Computed values

crystal	space group	theory	result
monoclinic CaY$_{2}$RhO$_{6}$	P2$_{1}$/c, #14	DFT (r2SCAN)	formation energy -2.81 eV/atom
monoclinic Ba$_{8}$Sn$_{2}$P	C2/m, #12	DFT (r2SCAN)	electrons per atom (filled shells, P 3p) 4.9; band centre from the Fermi level (filled shells, P 3p) -2.16 eV